Computed values

When an O atom (bonded to 2 In and 1 Zn; 3.30 Å from the defect) at an O vacancy (charge 0; the missing O was bonded to 3 In and 1 Zn; nearest metals In at 1.5 Å, In at 2.0 Å, Zn at 2.8 Å, In at 2.8 Å and In at 3.3 Å) in a-InGaZnO₄ at a low density of 5.24 g/cm³ is calculated with HSE06 on r2SCAN geometries (remark: such values missed their lab check; a learned potential made the glass), the ¹⁷O quadrupole coupling C_Q (eQV_zz/h) is 4.61 MHz.